Formula & Symmetry & System & Functional & Result \\
\hline
Sc$_{12}$C$_{5}$S & #12 & - & DFT-r2SCAN & second-order elastic constant C$_{46}$ -13.1 GPa \\
Sc$_{3}$Ir$_{4}$P$_{4}$ & #71 & - & DFT-r2SCAN & R(450 nm) 46 %; R(550 nm) 43 %; R(633 nm) 41 %; R(650 nm) 42 % \\
SrPd$_{3}$Ag$_{2}$ & #191 & - & DFT-r2SCAN & R(450 nm) 54 %; R(550 nm) 55 %; R(633 nm) 58 %; R(650 nm) 59 % \\
YAlB$_{4}$ & #55 & - & DFT-r2SCAN & interband imaginary permittivity ε″ at 3 eV 11; interband imaginary permittivity ε″ at 5 eV 9.3 \\
Lu6RuO12 & R-3 & - & DFT-r2SCAN & density of electronic states at ε$_{F}$ 0.49 per eV per atom \\
Ce(SeO3)2 & P21/c & - & DFT-r2SCAN & Ce 5d orbital occupancy per atom 1.4; centre of gravity of the occupied Ce 5d states with respect to the top of the valence band -3.61 eV; Ce 4f orbital occupancy per atom 0.9; centre of gravity of the occupied Ce 4f states with respect to the top of the valence band -1.52 eV; Se 4p orbital occupancy per atom 2.1; centre of gravity of the occupied Se 4p states with respect to the top of the valence band -4.67 eV \\
La$_{2}$YbH$_{8}$ & #71 & - & DFT-r2SCAN & average interband ε₂ between 800 and 2500 nm 3.0 \\
PtAgAu & C2/m & - & DFT-r2SCAN & average atomic basin volume of platinum from Bader analysis 17.6 Å3; average atomic basin volume of silver from Bader analysis 14.7 Å3; average atomic basin volume of gold from Bader analysis 17.5 Å3 \\
Na$_{5}$Nb$_{2}$F$_{13}$ & #12 & - & DFT-r2SCAN & zz component of the Nb electric-field-gradient tensor in its principal axis system 14.5 ×10²¹ V/m²; asymmetry parameter of the electric field gradient at Nb 0.35; magnitude of the Nb quadrupole coupling constant 112 MHz; highest pure quadrupole resonance frequency of niobium 18.5 MHz \\
Sc3Co & Pnma & - & DFT-r2SCAN & unscreened Drude plasma frequency ħω_p 1.69 eV; smallest eigenvalue of the unscreened plasma frequency tensor 1.45 eV; lowest plasmon excitation energy 13.42 eV; absorptance averaged over the solar spectrum in the opaque limit 45 %; VLT (10 nm film) 22 %; hyperbolic window width 0.00 eV \\
Ag$_{6}$IrF$_{12}$ & #148 & 193Ir Mössbauer spectrum & DFT-r2SCAN & iridium isomer shift referenced to metallic iridium -1.76 mm/s \\
HgSb$_{2}$F$_{12}$ & #2 & - & r²SCAN+rVV10 & hole eff. mass (11° from c) 8.3 m0; hole effective mass m$_{h}$* at 13° from [100] 29 m0 \\
FrPH2 & Pmmn & - & r²SCAN+rVV10 & computed smallest direct band-gap energy E$_{g}$,dir 2.05 eV; computed SOC-corrected band gap 2.05 eV; computed minimum direct band gap with spin-orbit coupling 2.05 eV \\
NpZn$_{3}$P$_{3}$ & #194 & - & DFT-r2SCAN & absorptance averaged over the solar spectrum in the opaque limit 64 %; VLT (10 nm film) 46 %; hyperbolic window width 0.00 eV; average interband ε₂ between 800 and 2500 nm 7.6 \\
LaFeGe$_{2}$ & #65 & - & DFT-r2SCAN & Ge 4s orbital occupancy per atom 1.4; barycentre of the filled part of the Ge 4s band referenced to the Fermi energy -8.95 eV; Ge 4p orbital occupancy per atom 2.9; barycentre of the filled part of the Ge 4p band referenced to the Fermi energy -3.11 eV \\
La$_{2}$Pd$_{4}$ZnSb$_{3}$ & #115 & - & DFT-r2SCAN & perceptual lightness L* 73; colour parameter a* 0.00; b* 6; C*$_{ab}$ 6 \\
RbSc(SeO$_{3}$)(SeO$_{4}$) & #166 & - & DFT-r2SCAN & second-order elastic constant C$_{11}$ 122 GPa; second-order elastic constant C$_{12}$ 44.5 GPa; second-order elastic constant C$_{13}$ 12.2 GPa; second-order elastic constant C$_{33}$ 22.2 GPa; second-order elastic constant C$_{44}$ 6.9 GPa; second-order elastic constant C$_{14}$ 0.0 GPa \\
NpSbSe4 & C2/m & - & r²SCAN+rVV10 & average atomic basin volume of neptunium from Bader analysis 20.1 Å3; average atomic basin volume of antimony from Bader analysis 20.6 Å3; average atomic basin volume of selenium from Bader analysis 33.1 Å3 \\
Nb$_{2}$O$_{2}$F$_{3}$ & #15 & - & DFT-r2SCAN & n-type DOS effective mass 2.3 m0; effective density of states at the conduction band edge at 300 K 8.8e+19 per cm³; energy distance to the next-lowest conduction band with the same spin orientation 0.04 eV; m$_{h}$* 1.8 m0; hole density-of-states effective mass 3.1 m0; effective density of states at the valence band edge at 300 K 1.4e+20 per cm³ \\
CrMnAu2 & I-4m2 & - & DFT-r2SCAN & shortest Cr–Au bond length 2.79 angstrom; shortest Mn–Au bond length 2.79 angstrom \\
NbIr$_{2}$Pt & #123 & - & DFT-r2SCAN & interband imaginary permittivity ε″ at 3 eV 36; interband imaginary permittivity ε″ at 5 eV 11 \\
Zr2ZnIn3 & Cmmm & - & DFT-r2SCAN & average interband ε₂ between 800 and 2500 nm 23 \\
Rb$_{6}$Au$_{2}$OF & #166 & - & r²SCAN+rVV10 & density of electronic states at ε$_{F}$ 0.39 per eV per atom \\
olivine LiFeAsO$_{4}$ & #62 & - & r²SCAN+U shifted to the HSE06 gap & direct absorption edge (α = 1 μm⁻¹) 4.07 eV; computed onset–gap separation (E$_{onset}$ − E$_{gap}$) 1.31 eV; direct absorption edge (α = 10 μm⁻¹) 5.40 eV; α at 589 nm (direct transitions only) 0.00 per μm; ideal solar cell efficiency η (thickness L = 0.5 μm, direct absorption) 0.8 % \\